formula, space group, system, method, mean transverse normal strain [%]
BaNi2PAs, "P4mm, tetragonal", -0.8% axial strain in the [110] direction, DFT (PBE), 0.314